Computed values

When Cu2InGaS4 (I-4) is calculated with r2SCAN, the high-frequency edge of the phonon DOS is 365 cm⁻¹, the highest long-wavelength LO phonon frequency ωLO is 365 cm⁻¹, the ⟨ωph⟩ is 203 cm⁻¹, the Debye temperature θD from the average phonon frequency is 389 K, the largest phonon band gap is 66 cm⁻¹ and the zero-point energy is 37.7 meV/atom.

When ThPb3 intermetallic (Pm-3m) is calculated with r2SCAN, the high-frequency edge of the phonon DOS is 105 cm⁻¹, the ⟨ωph⟩ is 65 cm⁻¹, the Debye temperature θD from the average phonon frequency is 125 K, the largest phonon band gap is 0 cm⁻¹, the zero-point energy is 12.1 meV/atom and the cV(298 K) is 0.116 J/(g K).

We ran r2SCAN on TlCuPO4 (C2/c) and found that its high-frequency edge of the phonon DOS is 1144 cm⁻¹, its highest long-wavelength LO phonon frequency ωLO is 1142 cm⁻¹, its ⟨ωph⟩ is 409 cm⁻¹, its Debye temperature θD from the average phonon frequency is 785 K, its largest phonon band gap is 182 cm⁻¹ and its zero-point energy is 76.1 meV/atom.

When Zn2TeS (Cm) is calculated with r2SCAN, the high-frequency edge of the phonon DOS is 321 cm⁻¹, the highest long-wavelength LO phonon frequency ωLO is 321 cm⁻¹, the ⟨ωph⟩ is 165 cm⁻¹, the Debye temperature θD from the average phonon frequency is 316 K, the largest phonon band gap is 41 cm⁻¹ and the zero-point energy is 30.6 meV/atom.

When BaZr2O5 (C2/m) is calculated with r2SCAN, the high-frequency edge of the phonon DOS is 812 cm⁻¹, the highest long-wavelength LO phonon frequency ωLO is 803 cm⁻¹, the ⟨ωph⟩ is 315 cm⁻¹, the Debye temperature θD from the average phonon frequency is 604 K, the largest phonon band gap is 0 cm⁻¹ and the zero-point energy is 58.5 meV/atom.

We ran r2SCAN on Ir2O2F3 (C2/c) (remark: may be too low, without LO-TO splitting) and found that its high-frequency edge of the phonon DOS is 785 cm⁻¹.

We ran r2SCAN+rVV10 on KNbH2Cl8 (P-1) and found that its high-frequency edge of the phonon DOS is 2662 cm⁻¹ and its highest long-wavelength LO phonon frequency ωLO is 2662 cm⁻¹.

When Zn5In2S8 (I-4m2) is calculated with r2SCAN, the high-frequency edge of the phonon DOS is 358 cm⁻¹, the highest long-wavelength LO phonon frequency ωLO is 355 cm⁻¹, the ⟨ωph⟩ is 205 cm⁻¹, the Debye temperature θD from the average phonon frequency is 394 K, the largest phonon band gap is 61 cm⁻¹ and the zero-point energy is 38.2 meV/atom.

We ran r2SCAN on Co2Ge (dicobalt germanide) (Pnma) and found that its high-frequency edge of the phonon DOS is 317 cm⁻¹, its ⟨ωph⟩ is 196 cm⁻¹, its Debye temperature θD from the average phonon frequency is 376 K, its largest phonon band gap is 0 cm⁻¹, its zero-point energy is 36.4 meV/atom and its cV(298 K) is 0.362 J/(g K).

When Ba3SnSb2O9 (P-3m1) is calculated with r2SCAN (remark: has imaginary modes; may be too low, without LO-TO splitting), the high-frequency edge of the phonon DOS is 564 cm⁻¹.

We ran r2SCAN on zeolite Li-ABW (LiAlSiO4·H2O) and found that its high-frequency edge of the phonon DOS is 3691 cm⁻¹, its highest long-wavelength LO phonon frequency ωLO is 3691 cm⁻¹, its ⟨ωph⟩ is 730 cm⁻¹, its Debye temperature θD from the average phonon frequency is 1400 K, its largest phonon band gap is 1967 cm⁻¹ and its zero-point energy is 135.7 meV/atom.

We ran r2SCAN+rVV10 on C2H6MgO6 (magnesium formate dihydrate) (P21/c) and found that its high-frequency edge of the phonon DOS is 3499 cm⁻¹, its highest long-wavelength LO phonon frequency ωLO is 3498 cm⁻¹, its ⟨ωph⟩ is 999 cm⁻¹, its Debye temperature θD from the average phonon frequency is 1917 K, its largest phonon band gap is 1301 cm⁻¹ and its zero-point energy is 185.9 meV/atom.

When Ca4O3F2 (C2/m) is calculated with r2SCAN, the high-frequency edge of the phonon DOS is 566 cm⁻¹, the highest long-wavelength LO phonon frequency ωLO is 566 cm⁻¹, the ⟨ωph⟩ is 283 cm⁻¹, the Debye temperature θD from the average phonon frequency is 543 K, the largest phonon band gap is 0 cm⁻¹ and the zero-point energy is 52.7 meV/atom.

When Sc2Te3 (scandium sesquitelluride) (Fddd) is calculated with r2SCAN+rVV10 (remark: may be too low, without LO-TO splitting), the high-frequency edge of the phonon DOS is 265 cm⁻¹.

When LaFeTeO6 (P-31c) is calculated with r2SCAN+U, the high-frequency edge of the phonon DOS is 717 cm⁻¹, the ⟨ωph⟩ is 363 cm⁻¹, the Debye temperature θD from the average phonon frequency is 697 K, the largest phonon band gap is 23 cm⁻¹, the zero-point energy is 67.6 meV/atom and the cV(298 K) is 0.406 J/(g K).

When NaBC6H3F5 (P21) is calculated with r2SCAN+rVV10, the high-frequency edge of the phonon DOS is 2415 cm⁻¹, the highest long-wavelength LO phonon frequency ωLO is 2415 cm⁻¹, the ⟨ωph⟩ is 760 cm⁻¹, the Debye temperature θD from the average phonon frequency is 1457 K, the largest phonon band gap is 651 cm⁻¹ and the zero-point energy is 141.3 meV/atom.

We ran r2SCAN+rVV10 on stannite-type Cu2MnGeTe4 (remark: may be too low, without LO-TO splitting) and found that its high-frequency edge of the phonon DOS is 229 cm⁻¹.

When Bi3Se4 (bismuth selenide) (R-3m) is calculated with r2SCAN+rVV10, the high-frequency edge of the phonon DOS is 159 cm⁻¹.

We ran r2SCAN on LaIrGe (I41md) and found that its high-frequency edge of the phonon DOS is 246 cm⁻¹, its ⟨ωph⟩ is 121 cm⁻¹, its Debye temperature θD from the average phonon frequency is 233 K, its largest phonon band gap is 60 cm⁻¹, its zero-point energy is 22.6 meV/atom and its cV(298 K) is 0.179 J/(g K).

When La3Gd5O12 (lanthanum gadolinium oxide) (I212121) is calculated with r2SCAN, the high-frequency edge of the phonon DOS is 565 cm⁻¹, the highest long-wavelength LO phonon frequency ωLO is 561 cm⁻¹, the ⟨ωph⟩ is 273 cm⁻¹, the Debye temperature θD from the average phonon frequency is 523 K, the largest phonon band gap is 38 cm⁻¹ and the zero-point energy is 50.7 meV/atom.

We ran r2SCAN on alpha-cristobalite silicon(IV) oxide (P41212) and found that its high-frequency edge of the phonon DOS is 1246 cm⁻¹, its highest long-wavelength LO phonon frequency ωLO is 1246 cm⁻¹, its ⟨ωph⟩ is 566 cm⁻¹, its Debye temperature θD from the average phonon frequency is 1085 K, its largest phonon band gap is 251 cm⁻¹ and its zero-point energy is 105.2 meV/atom. Experiment gives SiO2 (P41212) a Debye temperature of 475 K (cristobalite, low-temperature limit).

We ran r2SCAN+U on BaMn2FeSi2O9 (C2) and found that its high-frequency edge of the phonon DOS is 1083 cm⁻¹, its highest long-wavelength LO phonon frequency ωLO is 1081 cm⁻¹, its ⟨ωph⟩ is 411 cm⁻¹, its Debye temperature θD from the average phonon frequency is 788 K, its largest phonon band gap is 163 cm⁻¹ and its zero-point energy is 76.4 meV/atom.

We ran r2SCAN+rVV10 on BaGeP2 (I-42d) and found that its high-frequency edge of the phonon DOS is 392 cm⁻¹, its highest long-wavelength LO phonon frequency ωLO is 392 cm⁻¹, its ⟨ωph⟩ is 189 cm⁻¹, its Debye temperature θD from the average phonon frequency is 363 K, its largest phonon band gap is 72 cm⁻¹ and its zero-point energy is 35.2 meV/atom.

When Ca2SF2 (P-3m1) is calculated with r2SCAN, the high-frequency edge of the phonon DOS is 439 cm⁻¹, the highest long-wavelength LO phonon frequency ωLO is 439 cm⁻¹, the ⟨ωph⟩ is 229 cm⁻¹, the Debye temperature θD from the average phonon frequency is 440 K, the largest phonon band gap is 0 cm⁻¹ and the zero-point energy is 42.6 meV/atom.

We ran r2SCAN+rVV10 on SnS2 (stannic sulfide) (R-3m) and found that its high-frequency edge of the phonon DOS is 362 cm⁻¹, its ⟨ωph⟩ is 213 cm⁻¹, its Debye temperature θD from the average phonon frequency is 408 K, its largest phonon band gap is 11 cm⁻¹, its zero-point energy is 39.5 meV/atom and its cV(298 K) is 0.370 J/(g K).

When MnZrSe3 (manganese zirconium selenide) (P21/m) is calculated with r2SCAN+rVV10, the high-frequency edge of the phonon DOS is 260 cm⁻¹, the ⟨ωph⟩ is 143 cm⁻¹, the Debye temperature θD from the average phonon frequency is 274 K, the largest phonon band gap is 0 cm⁻¹, the zero-point energy is 26.5 meV/atom and the cV(298 K) is 0.311 J/(g K).

We ran r2SCAN+U on CdMn7O12 (cadmium manganese oxide) (Im-3) (remark: may be too low, without LO-TO splitting) and found that its high-frequency edge of the phonon DOS is 593 cm⁻¹.

We ran r2SCAN on LaCu3S3 (lanthanum copper sulfide) (P-31m) and found that its high-frequency edge of the phonon DOS is 328 cm⁻¹, its ⟨ωph⟩ is 167 cm⁻¹, its Debye temperature θD from the average phonon frequency is 321 K, its largest phonon band gap is 49 cm⁻¹, its zero-point energy is 31.1 meV/atom and its cV(298 K) is 0.384 J/(g K).

When In3CrF6 (indium chromium fluoride) (R-3) is calculated with r2SCAN+U, the high-frequency edge of the phonon DOS is 515 cm⁻¹, the highest long-wavelength LO phonon frequency ωLO is 514 cm⁻¹, the ⟨ωph⟩ is 204 cm⁻¹, the Debye temperature θD from the average phonon frequency is 391 K, the largest phonon band gap is 78 cm⁻¹ and the zero-point energy is 37.9 meV/atom.

We ran r2SCAN on Eu2PdH4 (europium palladium hydride) (Pnma) and found that its high-frequency edge of the phonon DOS is 1471 cm⁻¹, its ⟨ωph⟩ is 482 cm⁻¹, its Debye temperature θD from the average phonon frequency is 926 K, its largest phonon band gap is 576 cm⁻¹, its zero-point energy is 89.7 meV/atom and its cV(298 K) is 0.284 J/(g K).

When Sr2TiO3F2 (P4/nmm) is calculated with r2SCAN, the high-frequency edge of the phonon DOS is 893 cm⁻¹, the ⟨ωph⟩ is 295 cm⁻¹, the Debye temperature θD from the average phonon frequency is 565 K, the largest phonon band gap is 74 cm⁻¹, the zero-point energy is 54.8 meV/atom and the cV(298 K) is 0.533 J/(g K).

We ran r2SCAN on Sc2S3 (discandium trisulfide) (Fddd) and found that its high-frequency edge of the phonon DOS is 400 cm⁻¹, its highest long-wavelength LO phonon frequency ωLO is 400 cm⁻¹, its ⟨ωph⟩ is 229 cm⁻¹, its Debye temperature θD from the average phonon frequency is 440 K, its largest phonon band gap is 0 cm⁻¹ and its zero-point energy is 42.7 meV/atom.